First-principles data

[r2SCAN with HSE06 band edges] In₃GaN₄ [Cm, no. 8], tin incorporated on the indium sublattice, site 2a at 0.49 0 0.49 (remark: further charges may be stable; Its formation energy is below zero at every Fermi level, so either the crystal takes up this defect in bulk, or a competing phase that would limit it isn't listed): transition level above valence band (+1/0) = 1.00 eV, transition level below conduction band (+1/0) = 0.01 eV
[DFT (r2SCAN)] Sc2Mn2GeSiC [Cm], (20-1) surface, ending in Si over Mn and, on the other side, ending in Ge over Mn: mean surface energy = 1.62 J/m², mean tensile surface stress averaged over directions = 0.8 N/m
[r2SCAN+rVV10] TiTeSe [P3̄m1, no. 164], chemically disordered alloy: mixing energy = 8.2 meV/atom, interaction parameter = 0.049 eV per shared site, density = 5.63 g/cm³, volume above Vegard's law = 1.7 %
[r2SCAN+rVV10] In₄AsP₃ [Amm2, no. 38], (001) facet, outermost layer half a layer of In, subsurface 2 P and, on the other side, outermost layer half a layer of In, subsurface AsP: mean surface energy = 1.02 J/m², mean tensile surface stress averaged over directions = 0.3 N/m
[DFT (r2SCAN)] Zr₃V₃C [Fd3̄m, no. 227], single copper impurity atom (remark: it replaces V): heat of solution at saturation = -0.10 eV, change of volume = -1.9 Å³ per solute atom
[r2SCAN+rVV10 with HSE06 band edges] SrCaMgSbAs [Cmc2₁, no. 36], lithium incorporated on the magnesium sublattice, in the growth that favours it most: formation energy with Fermi level in mid gap = 0.42 eV
[hybrid DFT (HSE06)] InNbO₄ [C2/m, no. 12], oxygen vacancy, site 4i at 0.13 0 0.99: transition level above valence band (+2/0) = 2.92 eV, transition level below conduction band (+2/0) = 2.13 eV, transition level above valence band (0/-1) = 3.87 eV, transition level below conduction band (0/-1) = 1.18 eV
[DFT (r2SCAN)] HoV₆Sn₆ [P6/mmm, no. 191], (0001) facet, outermost layer half a layer of Sn, subsurface Sn: surface energy = 1.5 J/m2
[hybrid DFT (HSE06)] wurtzite AlN [P63mc], Ge on Al's site next to Zn on Al's site: transition level above valence band (+1/0) = 0.41 eV, transition level below conduction band (+1/0) = 5.19 eV, transition level above valence band (0/-2) = 5.19 eV, transition level below conduction band (0/-2) = 0.41 eV
[DFT (r2SCAN)] Ni2FeSe4 [C2/m], (20-1) surface, ending in Se over Ni: tensile surface stress averaged over directions = 1.4 N/m
[r2SCAN+rVV10 with HSE06 band edges] In₂AlSb₃ [I4̄m2, no. 119], aluminum vacancy (remark: further charges may be stable): unpaired electrons (charge +1) = 0.00, unpaired electrons (charge -2) = 1, unpaired electrons (charge -3) = 0.00
[PBE0] MgO, magnesium divacancy: transition level above valence band (-2/-3) = 2.42 eV